Within LDA, beta-hafnium metal is found to have an electronic DOS in a window of about ±0.4 eV centered on the Fermi energy of 1.904 states/eV per atom.